DFT results

Formula & Space group & System & Method & Result \\
\hline
3C-SiC & F-43m & C-C pair (C_Si–C_Si) & HSE06 & double donor level (2+/+) above Ev 0.22 eV; double donor level (2+/+) below Ec 2.01 eV; donor level (+/0) above Ev 0.25 eV; donor level (+/0) below Ec 1.98 eV \\
CaIn & I4/mmm & (001) surface, ending in 2 Ca over Ca and, on the other side, ending in Ca over 4 In & r2SCAN & surface energy γ̄ (mean of top and bottom surfaces) 0.95 J/m²; azimuthally averaged mean surface stress (tensile > 0) 0.4 N/m \\